* PbTi2O5 (lead titanium oxide) (space group Pmmn): r²SCANh calculated E_g (direct) 3.79 eV, calculated band gap with SOC 3.56 eV, mass per unit volume 5.81 g/cm^3, decomposition energy ΔE_d (compound minus competing phases) 40 meV/atom
* ZnCd6Sb2Te4(11-1) slab (space group C2/c): r²SCAN+rVV10 (remark: perhaps lowered by a distortion) γ_surf 0.43 J/m²
* P2S7 (space group P-1): r²SCAN+D4 shear modulus G 8 GPa, Young's modulus (Y) 20 GPa
* IrAlSi (iridium aluminum silicide) (space group Cmce): r2SCAN bulk modulus B_0 176 GPa